First-principles data

Q: What does rev-vdW-DF2 give for Zr2N (I4_1/amd, no. 141) (biaxially strained by +4.5% in the (001) plane)?
A: The DOS near EF (about ±0.2 eV) is 0.590 states/eV per atom, the elastic strain energy is 61.52 meV per atom and the half-trace of the in-plane stress tensor (compression negative) is 11.79 GPa.

Task: estimate the r2SCAN+D3(BJ) result for ordered W0.5Mo0.5S1.75Se0.25 (P3m1, no. 156) ((0001)-plane biaxial strain: +1.5%, cell clamped out of plane).
Answer: elastic strain energy 7.381 meV per atom and half-trace of the in-plane stress tensor (compression negative) 4.199 GPa

Q: What does r2SCAN+D4 give for Cd2InPN4 (Pmn2_1, no. 31)?
A: The CBM effective mass is 0.19 m0.

Q: What does PBEsol give for IrGaS (Pmn2_1, no. 31)?
A: The E_f is -0.48 eV per atom.